Simulation summary

amorphous Ga-Zn-O with Ga:Zn = 1:1, O atom (bonded to 1 Ga and 2 Zn at 1.77 to 2.06 Å), defect-free, quenched sample 2
functional: LAK on r²SCAN geometries
remark: such values missed their lab check; a learned potential made the glass
¹⁷O QCC (C_Q): -4.19 MHz

reaction of [MoO<sub>2</sub>F<sub>3</sub>(OH)]²⁻ with HF in water to give [MoO<sub>2</sub>F<sub>4</sub>]²⁻ and H<sub>2</sub>O
functional: ωB97M-V/SMD//B3LYP-D4 with 12 explicit outer waters plus a DLPNO-CCSD(T) correction found without them
remark: not checked against measurements, and ωB97M-V/SMD's mean absolute error on binding constants is 1.8 log units
log K<sub>eq</sub> at 25 °C: 3.7

one W atom on substrate-free graphene with a complex of one C vacancy and 3 N substitutionals on its rim sites
functional: RPBE on r²SCAN+rVV10 geometries
remark: not checked against measurements; leaving the opening costs more; a lower state that displaces an atom of the sheet isn't counted
ΔE‡ for passage through the sheet from the most stable site: 3.05 eV

InMe3 adsorbed on Si(100)-(2×1), with one H on each dimer atom, coverage 0.85 per nm², intact
functional: r²SCAN+rVV10
remark: at best metastable, as a reacted form is lower in r2SCAN+rVV10
surface distortion energy: 0.02 eV
distortion energy of the adsorbate, E<sub>dist</sub>,ads: 0.01 eV
adsorbate-slab interaction energy, excluding deformation energies: -0.53 eV
non-local dispersion part of the adsorption energy: -0.31 eV

the gas-phase dissociative ionization e⁻ + WF3Cl2 → WF3Cl + Cl⁺ + 2 e⁻
functional: PBE0-D3(BJ)//ωB97X-D3(BJ)
remark: not checked against measurements; a ground state's spin is unsure
E<sub>th</sub> (thermochemical, 0 K): 16.51 eV

pristine W(110), reaction [CHO2]* + MoCl5 → Cl* + [CHO2]MoCl4* at a full inhibitor layer of HCOOH (bound by HCOOH → CHO2* + ½ H2; 7.4 per nm²), less one molecule per cell,, 1.48 nm² cell
functional: optB88-vdW//r²SCAN+rVV10
remark: not checked against measurements
energy of the transition state with respect to the separated reactants: -0.90 eV
E<sub>TS</sub> − E<sub>IS</sub>, with the adsorbed state as initial state (IS): 1.08 eV
energy of the adsorbed products relative to the separated reactants: -1.66 eV

isolated neutral Rb–Y diatomic system, lowest electronic state found, head-on collision, by centre-of-mass energy
functional: scalar-relativistic ωB97M-V
remark: not checked against measurements
internuclear separation at closest approach for E = 1 eV: 2.592 angstrom
internuclear separation at closest approach for E = 3 eV: 2.238 angstrom
internuclear separation at closest approach for E = 10 eV: 1.871 angstrom
internuclear separation at closest approach for E = 30 eV: 1.538 angstrom
internuclear separation at closest approach for E = 100 eV: 1.194 angstrom
internuclear separation at closest approach for E = 300 eV: 0.902 angstrom

aqueous cleavage of the Al-N bond of Al(OH)2(H2O)-NHAl(OH)2(H2O) (a cluster model of AlN) by H2O2 (keeping its O-O bond), 3 further explicit waters, etchant at 1 mol/L, a path on which the metal first binds the new group
functional: DLPNO-CCSD(T)/CBS//B3LYP-D4 plus ωB97M-V/SMD solvation
remark: this method missed its lab check; includes the metal's uptake of water; the metal may hold too few waters; forms with a further bridge, which can be much lower, were left out
free energy of the pre-reaction complex with respect to the isolated reactants at 25 °C: 5.5 kJ/mol
G(TS1) − G(separated reactants) for Al–O formation at 25 °C: 25.4 kJ/mol
free energy of intermediate 1 (bond not yet cleaved, new ligand other than water bound to the metal) at 25 °C with respect to the separated reactants: 16.7 kJ/mol
ΔG(TS2, 2 H transfers) vs. separated reactants at 25 °C: 27.7 kJ/mol
Gibbs free energy of the second intermediate (bond intact, new non-water ligand on the metal) relative to the separated reactants at 25 °C: 16.2 kJ/mol
G<sub>rel</sub> of the 3rd TS (Al–N bond scission with H transfer, T = 25 °C, zero at isolated reactants): 62.1 kJ/mol

β-Si3N4 (P63/m), Sn on Si's site, charge -2
functional: r2SCAN
atoms-in-molecules (AIM) charge of one silicon atom 3.7 Å from the defect's center: 3.07 e
atoms-in-molecules (AIM) charge of one silicon atom 3.8 Å from the defect's center: 3.07 e

gas-phase reaction GaMe2(OiPr) + H2O → GaMe(OH)(OiPr) + CH4
functional: PBE0-D3(BJ)
remark: not checked against measurements; the barrier from the reactants' complex may be much higher
ΔH‡ (298 K), one step, relative to separated reactants: 54.5 kJ/mol
activation entropy at 298 K and 1 bar for a single step, relative to separated reactants: -157 J/(mol K)

amorphous SiO2 with 4.1 OH per nm², reaction Mo(cht)(CO)3 → Mo(cht)(CO)2* + CO (Mo(cht)(CO)3 = tricarbonyl(cycloheptatriene)molybdenum) at a full inhibitor layer of trimethoxy(propyl)silane (bound by Si(nPr)(OMe)3 + H* → SiC5H13O2* + CH4O; 2.8 per nm²), 1.45 nm² cell, gas at 10 Pa
functional: transition-state theory on r²SCAN+rVV10
remark: not checked against measurements; a structure isn't fully relaxed; from a constrained structure, not a true saddle; one patch of a glass that a learned potential made; the final products' energy is unknown; the slab has a lower form; with estimated vibrations
log10 of the net rate per site in s⁻¹ at 150 °C, for this reaction in the absence of competing ones: -50.9
log10 of the net rate per site in s⁻¹ at 250 °C, for this reaction in the absence of competing ones: -41.4
log10 of the net rate per site in s⁻¹ at 350 °C, for this reaction in the absence of competing ones: -35.0

gas-phase ion-pair formation e⁻ + Ga(dmae) → Ga⁺ + dmae⁻ + e⁻, dmae: 2-dimethylaminoethoxo
functional: CCSD(T)//ωB97X-D3(BJ)
remark: not checked against measurements
E<sub>th</sub> (thermochemical, 0 K): 8.70 eV

the gas-phase reaction Ti(GeH3)Cl3 → TiCl3 + GeH3
functional: r²SCAN-D4//PBE0-D3(BJ)
remark: not checked against measurements
bond dissociation enthalpy at 298 K: 170.1 kJ/mol

atomic F adsorbed on θ-TaN(0001), with a full layer of NH in the places of the next N, coverage 1.12 per nm²
functional: r²SCAN+rVV10
remark: an idealized termination; at best metastable, as a reacted form is lower in r2SCAN+rVV10; a bond of the surface opens
surface distortion energy: 3.01 eV
adsorbate-slab interaction energy, excluding deformation energies: -6.51 eV
non-local dispersion part of the adsorption energy: 0.02 eV
adsorption ΔZPE: 0.06 eV
highest-frequency harmonic mode of the adsorbate: 546 cm-1

clean GaN(10-10), strained by −3.0% in its plane, neutral Mg atom on Ga's site, 1.24 nm² cell
functional: r²SCAN+rVV10
Bader charge of the Mg atom (in the top atomic layer): 1.71 e
Bader charge of the Mg atom (in the second atomic layer): 1.69 e
Bader charge of the Mg atom (in the third atomic layer): 1.69 e
Bader charge of the Mg atom (in the fourth atomic layer): 1.69 e
Bader charge of the Mg atom (in the sixth atomic layer): 1.69 e

zinc-blende BP (F-43m), interstitial Al, charge +3
functional: PBEsol
remark: from a small supercell, whose images affect the defect strongly
onsite force constant Φ<sub>ii</sub> of the aluminum atom along any direction: 19.8 eV/Å²

N on O's site in amorphous In-Ga-Zn oxide (In:Ga:Zn = 1:4:1)
functional: HISS
remark: a learned potential made the glass; not checked against measurements, and a related check on crystals missed
σ of ε(+1/-1) over sites: 0.31 eV
SD over sites of the (+1/-1) CTL above the VBM: 0.21 eV

GaAs (F-43m), C on As's site at the Ga core of the perfect 60° dislocation, Burgers vector 1/2⟨110⟩, line along ⟨110⟩, glide plane (111), core structure: glide set, with a 5/7 ring and a single period, one defect per 16.0 Å of line
functional: r2SCAN
nearest-neighbor distance of C in bulk, q = -1: 2.04 angstrom
net charge on the carbon atom from Löwdin population analysis, for the bulk defect with total charge -1: -0.75 e

reaction of [ReO<sub>3</sub>Cl(H<sub>2</sub>O)<sub>2</sub>] with H⁺ and Cl⁻ in water to give [ReO<sub>2</sub>Cl<sub>2</sub>(OH)(H<sub>2</sub>O)] and H<sub>2</sub>O
functional: LC-ωPBE-D3(BJ)/SMD//B3LYP-D4 with no outer waters and a literature proton hydration energy
remark: not checked against measurements, and ωB97M-V/SMD's mean absolute error on binding constants is 8.1 log units
log K<sub>eq</sub> at 25 °C: -2.7

dangling bond on a silicon atom with two Si and one O nearest neighbors, in the vicinity of the Al<sub>2</sub>O<sub>3</sub>/Si(001) interface, 0.6 Å into the Si from interface 1, the upper (001) face of Si against Al2O3, total charge +1, reaction: Si-H + H on an anion → bare Si + H2
functional: r2SCAN
remark: one path at one site in one model; the same calculation in HSE06 missed its lab check
energy barrier from the initial state to the transition state: 1.09 eV
barrier height for the reverse reaction: 0.06 eV
reaction energy: 1.03 eV

the gas-phase dissociative electron attachment e⁻ + Mg(SiH3)Cl → MgCl⁻ + SiH3
functional: PBE0-D3(BJ)//ωB97X-D3(BJ)
remark: not checked against measurements
E<sub>th</sub> (thermochemical, 0 K): 0.93 eV

Ti<sub>2</sub>N (P4<sub>2</sub>/mnm, tetragonal), point defect Si<sub>N</sub>, rich limits set by the pure elements or spontaneous vacancies, ignoring other compounds
functional: r2SCAN
remark: not checked against measurements
Si impurity formation energy in the Ti-rich limit, referenced to bulk Si: 1.10 eV
Si impurity formation energy in the N-rich limit, referenced to bulk Si: 5.51 eV

C dangling bond (backed by three Si, a C adatom over a second-layer C) near the interface of nitrided SiO2 on the polar faces of 4H-SiC, 0.5 Å into the amorphous SiO2 from interface 1, the Si face, (0001), of 4H-SiC against nitrided SiO2, total charge +1, reaction: C-H + H in a bond of the channel → bare C + H2
functional: r²SCAN + harmonic transition-state theory
remark: one path at one site in one model; the bonds that change differ from those named; an end point may not be fully relaxed; more than one step, with one saddle converged; only H's modes are counted; no tunnelling; the same calculation in HSE06 missed its lab check
deuterium kinetic isotope effect (k<sub>H</sub>/k<sub>D</sub>) on the forward rate constant at 125 °C: 3.3
deuterium kinetic isotope effect (k<sub>H</sub>/k<sub>D</sub>) on the forward rate constant at 400 °C: 2.1

*CH<sub>3</sub>OH → *CH<sub>3</sub>O + *H over Ru(10-15)
functional: rev-vdW-DF2
O-H bond length in the transition state (breaking bond): 1.34 angstrom
magnitude of the TS imaginary frequency with the slab atoms held fixed: 1280 cm-1
net QTAIM charge on the adsorbate in the transition state: -0.30 e
ZPE(TS) − ZPE(reactant state): -0.22 eV

gas-phase dissociation CuCl(thf) → CuCl + THF, thf: tetrahydrofuran
functional: B2GP-PLYP-D3(BJ)//ωB97X-D3(BJ)
remark: not checked against measurements
bond dissociation energy D_0: 1.55 eV

isolated neutral Ca–Pb diatomic system, lowest electronic state found
functional: scalar-relativistic r²SCAN
ε<sub>HOMO</sub>(R = 0.7 Å): -3.76 eV
ε<sub>HOMO</sub>(R = 0.8 Å): -2.78 eV
ε<sub>HOMO</sub>(R = 0.9 Å): -3.49 eV
ε<sub>HOMO</sub>(R = 1 Å): -3.48 eV
ε<sub>HOMO</sub>(R = 1.1 Å): -4.20 eV
ε<sub>HOMO</sub>(R = 1.2 Å): -4.00 eV

CH4 adsorbed on Si-terminated PtSi(011) (axes b < a < c)
functional: RPBE//rev-vdW-DF2
remark: the same calculation in rev-vdW-DF2 missed its lab check
adsorption energy (negative values indicate binding): 0.07 eV

4H-SiC (P63mc), vacancy of C next to a vacancy of Si, 4H polytype, charge -1, spin 1/2, on the quasi-cubic site of C and the quasi-cubic site of Si, about Cs symmetry, nucleus: Si with 4 C at 1.82 to 1.90 Å, 1.82 Å from the atom with the most spin, mean of 2 alike
functional: DD-PBE0 on HSE06 geometries
remark: the isotropic part lacks core polarization
isotropic hyperfine interaction with the ²⁹Si nucleus: 27.4 MHz
silicon-29 dipolar hyperfine coupling constant (A∥ − A<sub>iso</sub>)/2: 0.62 MHz

Si impurity at the fcc Ir Σ9 (221)[1-10] symmetric tilt GB, interstitial, 4.51 solute atoms per nm²
functional: LAK + Landauer transport
remark: the same calculation in r2SCAN missed its lab check on pure metals' clean boundaries; may not be converged
additional specific resistance due to the solute: 0.065 fΩ m²
specific resistance (resistance × area): 0.739 fΩ m²
mean electron reflection probability: 58.7 %
Landauer–Büttiker conductance per unit area: 0.7943 ×10¹⁵ S/m²

fluorinated rutile GeO2(110), with 5.6 terminal F and 5.6 bridging F per nm², etch step *GeF2 + HCl(g) → *GeF2-Cl + H (on 1 O) (HCl splitting its H-Cl bond), at a site with one Ge that starts bonded to O at 1.84, O at 1.84, O at 1.86, O at 1.86, F at 1.92 and F at 1.92 Å, 1.07 nm² cell
functional: HSE06-D3(BJ)//r²SCAN+rVV10
remark: not checked against measurements; sensitive to the slab's thickness
E(TS) − E(adsorbed reactants): 2.47 eV
energy of the transition state with respect to the infinitely separated reactants: 2.19 eV

isolated neutral Mg–Tc diatomic system, lowest electronic state found, the interaction energy over the bare nuclei's repulsion
functional: scalar-relativistic r²SCAN
remark: not checked against measurements
V(r)/[Z₁Z₂e²/(4πε₀r)] at a separation of 0.2 Å: 0.258
V(r)/[Z₁Z₂e²/(4πε₀r)] at a separation of 0.25 Å: 0.198
V(r)/[Z₁Z₂e²/(4πε₀r)] at a separation of 0.3 Å: 0.155
V(r)/[Z₁Z₂e²/(4πε₀r)] at a separation of 0.35 Å: 0.124
V(r)/[Z₁Z₂e²/(4πε₀r)] at a separation of 0.4 Å: 0.102
V(r)/[Z₁Z₂e²/(4πε₀r)] at a separation of 0.45 Å: 0.0842

acac loss from adsorbed Rh(C<sub>2</sub>H<sub>4</sub>)<sub>2</sub>(acac), giving Rh(C<sub>2</sub>H<sub>4</sub>)<sub>2</sub>* + acac*, on Rh(211), acac: acetylacetonate
functional: r²SCAN+rVV10//rev-vdW-DF2
remark: this method puts whole depositions too far uphill; a pose with a barely broken bond is lower; the slab's lower magnetic state isn't used
energy change of the surface reaction, each species adsorbed on its own: -1.46 eV